First-principles data

Compound; Symmetry; Case; Method; Remark; Theoretical band gap [eV]; experiment
HfCu₄Al₃; No. 123; -; HSE06; -; 0.00; -
K₂CaCdBiSb; No. 24; -; PBE0; -; 1.57; -
cubic SnTe; -; +1% uniaxial strain along [110]; LDA; -; 0.00; unstrained SnTe (Fm-3m): band gap = 0.3 eV (0 K)
KZnSb; F-43m; -; HSE06; -; 0.00; -
CaPdRuGe₂; No. 119; -; HISS; -; 0.00; -
CaAu₅; No. 216; -; r2SCAN+rVV10; -; 0.00; band gap = 0 eV (AuBe5 type, a metal, no gap)
Ir₂RhCu; No. 25; on the lattice of Ir2RhPt; PBEsol; -; 0.00; -
Ga₄AlP₄As; No. 44; +0.8% biaxial strain in the (010) plane; optB86b-vdW; -; 1.35; -
MgCN₂; No. 62; at 6 GPa; DD-RSH-CAM; -; 7.22; -
BaMgSi₃; No. 119; -; HISS; -; 0.00; -
MgP2; Pna21; on the lattice of HgP2; r2SCAN; -; 1.57; -
NiAuIn; No. 216; -; HSE06; -; 0.00; -
Na₂MnSnI₆; No. 146; -; rSCAN; -; 2.04; -
SiS₂F₅; No. 12; -; HSE06+D3(BJ); -; 0.00; -
Ba₃SrBr₄I₄; No. 107; -; TPSS; -; 3.74; -
AlInO₂; No. 107; -; HSE06; -; 3.40; -
Cd₆S₅Se; No. 164; -; HSE03; -; 0.54; -
TbRu2B2; I4/mmm; -; vdW-DF-cx+U; -; 0.00; -
NbRu₂In; No. 225; on the lattice of HfRu2In; HSE06; doubtful; 0.37; -
Ag2ZnSnS3Se; Cm; -; r2SCAN0; -; 2.14; -
PtB; P-3m1; -; MS0; -; 0.00; -
NaLiBe₂As₂; No. 164; -; HSE06; -; 2.06; -
HfNi2P2; P-3m1; -; PBEsol+DMFT; -; 0.00; -
MoNb₂W₃; No. 123; -; SCAN+rVV10; -; 0.00; -
Fe₃Ni₃Sb₂As; No. 174; -; LDA; not the ground state; 0.00; -
HfZrO4; C2/m; -; HSE06; -; 5.77; -
Al6As5Sb; C222; at 3 GPa; HSE06; -; 1.81; -
Rb3YBr6; R-3; -; HSE03; -; 5.36; -
Sr2AsI; R-3m; -1.5% uniaxial strain along [1-100]; GW (G₀W₀@r2SCAN); -; 2.60; -
InNiSn; No. 216; -; HSEsol; -; 0.00; -
Zr₂Bi; No. 139; on the lattice of Ti2Bi; rMS-RPBEl; -; 0.00; -
MgCd₂Hg₂S₅; No. 160; -; HSE06; -; 1.43; -